First-principles data

WSi2(110) surface Si vacancy (C11b, Si/W-terminated), ideal cut by RPBE + transition-state theory with r2SCAN vibrations (remark: the same calculation in r2SCAN missed its lab check on pure metals' adatoms; this ideal face wouldn't be stable in equilibrium; may not be converged with the cell's size) → log10 of the mass-transfer surface diffusivity δs·Ds in cm^3/s across [-110] at 100 °C, stoichiometric composition -34.2, log10 of the mass-transfer surface diffusivity δs·Ds in cm^3/s across [-110] at 300 °C, stoichiometric composition -25.7, log10 of the mass-transfer surface diffusivity δs·Ds in cm^3/s across [-110] at 400 °C, stoichiometric composition -23.4